Computed values

When Ta8Ni8GeSi7 (space group No. 6) is calculated with r2SCAN, quasi-harmonic to first order, the average linear CTE at 300 K (r2SCAN) is 7.3 ×10⁻⁶ K⁻¹, the mean αL (r²SCAN, 300–1000 K) is 8.0 ×10⁻⁶ K⁻¹, the average Grüneisen parameter at 300 K (r2SCAN) is 1.81 and the αV BT (300 K, r²SCAN) is 5.05 MPa/K. When ScCoB2 (space group Pnma) is calculated with r2SCAN, quasi-harmonic to first order, the average linear CTE at 300 K (r2SCAN) is 7.1 ×10⁻⁶ K⁻¹, the mean αL (r²SCAN, 300–1000 K) is 8.8 ×10⁻⁶ K⁻¹, the average Grüneisen parameter at 300 K (r2SCAN) is 1.43 and the αV BT (300 K, r²SCAN) is 4.17 MPa/K. When calcite-type aluminium orthoborate (space group No. 167) is calculated with r2SCAN, quasi-harmonic to first order, the average linear CTE at 300 K (r2SCAN) is 5.3 ×10⁻⁶ K⁻¹, the mean αL (r²SCAN, 300–1000 K) is 7.2 ×10⁻⁶ K⁻¹ and the average Grüneisen parameter at 300 K (r2SCAN) is 1.17. When NaLuSiO4 (space group No. 62) is calculated with r2SCAN, quasi-harmonic to first order, the average linear CTE at 300 K (r2SCAN) is 8.0 ×10⁻⁶ K⁻¹, the mean αL (r²SCAN, 300–1000 K) is 9.3 ×10⁻⁶ K⁻¹, the average Grüneisen parameter at 300 K (r2SCAN) is 1.10 and the αV BT (300 K, r²SCAN) is 2.59 MPa/K. When o-CsCu5S3 is calculated with r2SCAN, quasi-harmonic to first order, the average linear CTE at 300 K (r2SCAN) is 29.4 ×10⁻⁶ K⁻¹, the average Grüneisen parameter at 300 K (r2SCAN) is 1.59 and the αV BT (300 K, r²SCAN) is 3.30 MPa/K. When BaCu2SeS (space group No. 129) is calculated with r2SCAN, quasi-harmonic to first order, the average linear CTE at 300 K (r2SCAN) is 24.6 ×10⁻⁶ K⁻¹, the average Grüneisen parameter at 300 K (r2SCAN) is 2.46 and the αV BT (300 K, r²SCAN) is 4.81 MPa/K. When Ti2BN (space group No. 63) is calculated with r2SCAN, quasi-harmonic to first order, the average linear CTE at 300 K (r2SCAN) is 6.1 ×10⁻⁶ K⁻¹, the mean αL (r²SCAN, 300–1000 K) is 7.7 ×10⁻⁶ K⁻¹ and the average Grüneisen parameter at 300 K (r2SCAN) is 1.45. We ran r2SCAN, quasi-harmonic to first order on CoP3 (cobalt triphosphide) (space group No. 204) and found that its average linear CTE at 300 K (r2SCAN) is 5.9 ×10⁻⁶ K⁻¹, its mean αL (r²SCAN, 300–1000 K) is 7.0 ×10⁻⁶ K⁻¹, its average Grüneisen parameter at 300 K (r2SCAN) is 1.16 and its αV BT (300 K, r²SCAN) is 2.70 MPa/K.